Computed values

According to DFT (PBEsol), K2MnHgCl6 (P-1) (remark: not the ground state) has a ΔEf of -1.33 eV atom⁻¹.

According to SevenNet-0+D3(BJ) (machine-learned potential), K3NaO2 (P-3m1) (remark: doubtful: it relaxed to a cell whose proportions differ from the given one's by over 8%) has a ΔEf of -1.12 eV atom⁻¹.

According to r2SCAN meta-GGA, Ag2Cr2SiS6 (#12) (remark: not the ground state) has a ΔEf of -0.73 eV atom⁻¹.

According to r2SCAN meta-GGA, ordered Fe3Ni4Al0.5Ga0.5 (#65) has a ΔEf of -0.18 eV atom⁻¹.

According to HSE06 hybrid DFT, HfTa2SiGe (#26) has a ΔEf of -0.64 eV atom⁻¹.

According to DFT-LDA, Ga7P3As2Sb2 (Cm) (remark: doubtful: it includes the strain energy of another functional's geometry) has a ΔEf of -0.26 eV atom⁻¹.

According to vdW-DF-cx, InGa2TeSe2 (#8) (remark: doubtful: it includes the strain energy of another functional's geometry) has a ΔEf of -0.45 eV atom⁻¹.

At the vdW-DF-cx level, NbMoSi (Pnma) (remark: doubtful: it includes the strain energy of another functional's geometry) shows a ΔEf of -0.50 eV atom⁻¹.

According to r2SCAN meta-GGA, Y2ZnSn (#11) has a ΔEf of -0.66 eV atom⁻¹.

According to r2SCAN meta-GGA, IrCo2 (#187) (remark: not the ground state; doubtful) has a ΔEf of 0.03 eV atom⁻¹.

According to PET-OMat-S (machine-learned potential), HfZrWTiTe8 (#5) (remark: doubtful: it includes the strain energy of another functional's geometry) has a ΔEf of -0.55 eV atom⁻¹.

At the PET-OMat-S (machine-learned potential) level, Ta3NbAs4Se4 (C2) shows a ΔEf of -0.57 eV atom⁻¹.

According to PET-OMat-S (machine-learned potential), Zr4FeAg (#124) has a ΔEf of -0.12 eV atom⁻¹.

At the DFT (PBEsol) level, TaSiC2 (#8) shows a ΔEf of 0.01 eV atom⁻¹.

According to WC, Lu2Rh5B4 (#69) (remark: doubtful: it includes the strain energy of another functional's geometry) has a ΔEf of -0.72 eV atom⁻¹.

At the DFT (PBEsol) level, ordered Al0.5In1.5O3 (#44) shows a ΔEf of -1.77 eV atom⁻¹.

According to vdW-DF3-opt2, Cd5ZnS5Se (#8) has a ΔEf of -0.69 eV atom⁻¹.

According to HSE06 hybrid DFT, K2Cd3SnP4 (#8) (remark: doubtful: it includes the strain energy of another functional's geometry) has a ΔEf of -0.33 eV atom⁻¹.

At the MACE-MPA-0 (machine-learned potential) level, Y3AsP2O12 (C222) shows a ΔEf of -2.78 eV atom⁻¹.

At the r2SCAN meta-GGA level, BaGaSbF (#129) shows a ΔEf of -1.91 eV atom⁻¹.

According to PET-OMat-S (machine-learned potential), ordered HfTe0.75Se0.25 (#5) has a ΔEf of -0.73 eV atom⁻¹.

According to r2SCAN+D3(BJ)+SOC, Sr2Ca3IrPd (#2) (remark: doubtful: it includes the strain energy of another functional's geometry) has a ΔEf of -0.32 eV atom⁻¹.

According to DFT-LDA, InAlO3 (Cmc21) (remark: doubtful: it includes the strain energy of another functional's geometry) has a ΔEf of -2.52 eV atom⁻¹.

At the rVV10 level, ZnGa2SiAs4 (#121) shows a ΔEf of -0.25 eV atom⁻¹.

At the DFT (PBEsol) level, W3RuIr2 (#123) shows a ΔEf of -0.18 eV atom⁻¹.

At the r2SCAN meta-GGA level, Fe6Co3Pt2Ni (P4mm) (remark: doubtful: it relaxed to a cell whose proportions differ from the given one's by over 8%) shows a ΔEf of -0.20 eV atom⁻¹.

At the MS-B86bl level, RbTlZn2Sb2 (#164) (remark: doubtful: it includes the strain energy of another functional's geometry) shows a ΔEf of -0.17 eV atom⁻¹.

At the r2SCAN+SOC level, Cs2GeCl5Br (#107) (remark: doubtful: it includes the strain energy of another functional's geometry) shows a ΔEf of -1.62 eV atom⁻¹.

At the DFT (PBEsol) level, BaNiO2 (#152) shows a ΔEf of -1.67 eV atom⁻¹.

According to MACE-MPA-0+D3(BJ) (machine-learned potential), CrN2 (#187) has a ΔEf of -0.37 eV atom⁻¹.

At the HSE06 hybrid DFT level, InGa2N2As (#156) (remark: doubtful: it includes the strain energy of another functional's geometry) shows a ΔEf of -0.09 eV atom⁻¹.

According to PET-OMAD-S (machine-learned potential), ordered Ta0.25Nb0.75S2 (#71) has a ΔEf of -0.97 eV atom⁻¹.